| Compound | Space group | Case | Theory | Remark | Result |
|---|---|---|---|---|---|
| amorphous Ta2O5 with 4.7 OH per nm² | - | reaction C6H6N* + H2O → aniline + OH* at a full inhibitor layer of aniline (bound by aniline + OH* → C6H6N* + H2O; 3.9 per nm²), 1.27 nm² cell, gas at 10 Pa | transition-state theory on HSE06-D3(BJ)//r2SCAN+rVV10 | r2SCAN+rVV10 missed its lab check on layers' densities and losses; one patch of a glass that a learned potential made; the slab has a lower form | Arrhenius activation energy of the reaction from the adsorbed state at 250 °C 0.48 eV; log k (base 10, k in s⁻¹) for the surface reaction from the adsorbed state at 250 °C 7.6; log10 of the back-reaction rate constant in s⁻¹ at 250 °C 4.1; Arrhenius activation energy of the gaseous product's desorption step, 250 °C 1.33 eV; lg(k_des/s⁻¹) for gaseous product desorption, T = 250 °C 5.4; log10 of the reaction probability at 250 °C -2.0 |
| wurtzite GaN with Sc on 33.3% of the cation sites | - | (0001) film at 0% biaxial strain, one quasi-random Ga32Sc16N48 cell | PBEsol | not checked against measurements | longitudinal wave velocity along the c axis at constant electric displacement 6.93 km/s |
| the gas-phase dissociation PF2Cl⁺ → PF2 + Cl⁺ | - | - | ωB97M-V//ωB97X-D3(BJ) | not checked against measurements | dissociation energy D_0 6.04 eV |
| the gas-phase reaction [Y(NMe2)3]2 → 2 Y(NMe2)3 | - | - | a collision-limit estimate on ωB97M(2)//PBE0-D3(BJ) | not checked against measurements | upper-bound log10 k(p→∞) at 200 °C, with k in s⁻¹ -8.1; upper-bound log10 k(p→∞) at 300 °C, with k in s⁻¹ -3.3; upper-bound log10 k(p→∞) at 400 °C, with k in s⁻¹ 0.1 |
| CH2CH(a) → CH2C(a) + H(a) on the Pt(111) facet | - | - | harmonic transition-state theory on RPBE//rev-vdW-DF2 | - | base-10 logarithm of the forward reaction rate constant in s⁻¹ at 200 °C 7.9; base-10 logarithm of the forward reaction rate constant in s⁻¹ at 300 °C 8.8; base-10 logarithm of the forward reaction rate constant in s⁻¹ at 400 °C 9.5; base-10 logarithm of the per-site reverse rate constant in s⁻¹ at 300 °C and unit coverages 6.3 |
| N2H4 adsorbed on hydroxylated wurtzite ZnO(10-10), with 3.0 terminal OH, 3.0 bridging OH and 3.0 H2O per nm² | - | coverage 0.75 per nm², intact | r2SCAN+rVV10 | - | E_def(surface) 0.48 eV; molecular deformation energy on adsorption 0.03 eV; adsorbate-surface interaction energy E_int at the adsorbed geometry -1.31 eV; adsorption energy contribution from nonlocal vdW correlation -0.19 eV; ΔZPE of adsorption 0.08 eV; highest harmonic wavenumber of the adsorbate 3554 1/cm |
| TiO2 (anatase, 16 f.u.) with Ti partially replaced by 1 Sc and 1 V | - | lowest arrangement found, stress-free, space group P1, the ideal anatase cell's axes a ≤ b, single domain at 0 K and fixed strain | r2SCAN+rVV10 with PBEsol's Born charges and ε∞ | this method missed its lab check; the cell is polar, so this may be a frozen ferroelectric's response | orientationally averaged static dielectric constant 47.0; static dielectric constant ε0 in the a direction 60.0; b-axis static k value 52.2; static relative permittivity along the c axis 29.0 |
| diamond cubic Si | Fd-3m | Se on Si's site next to a vacancy of Si, net spin 1 μB at charge +1 and 2 μB at charge 0 | HSE06 + one-dimensional multiphonon theory | the spin is unsure; the carrier changes its orbital on the way; from an extrapolated curve; such values missed their lab check badly, and real capture can be far faster | hole trapping cross-section at 300 K, direct multiphonon mechanism, trap charge 0 before capture 2.5e-16 cm²; hole trapping cross-section at 150 K, direct multiphonon mechanism, trap charge 0 before capture 1.8e-17 cm²; hole trapping cross-section at 450 K, direct multiphonon mechanism, trap charge 0 before capture 7.8e-16 cm²; nonradiative hole capture coefficient at 300 K, direct multiphonon emission, for a centre initially in charge state 0 3.9e-09 cm³/s; activation energy of the hole capture cross section near 300 K for charge state 0 0.08 eV |